{"compound": "IrAl", "space_group": "Pm-3m, No. 221", "system": "vacancy-assisted tantalum migration, occupying the Ir lattice site, associated with a missing Ir atom", "method": "PBEsol on r2SCAN geometries", "remark": "not checked against measurements; an upper bound; activation energies built on it missed their lab check", "migration barrier (in all three dimensions) [eV]": 4.69, "top of the highest hop in which the guest moves (above the lowest guest-vacancy pair) [eV]": 2.86}